Simulation summary

According to PET-OMat-S+D3(BJ) (machine-learned potential), In2Ga4AsP3Sb2 (C2, No. 5) has an E_f of -0.17 eV atom⁻¹.